Computed values

Calculations on an O atom (bonded to 1 In, 1 Ga and 2 Zn; 3.05 Å from the defect) at interstitial H (charge +1; as a hydroxyl; nearest metals Ga at 2.5 Å, In at 2.7 Å, In at 2.7 Å, In at 2.8 Å and Zn at 3.1 Å) in low-density a-InGaZnO4 model with ρ = 5.53 g·cm⁻³ with LAK on r2SCAN geometries (remark: such values missed their lab check; a learned potential made the glass) yield a quadrupole coupling C_Q of ¹⁷O of -2.54 MHz.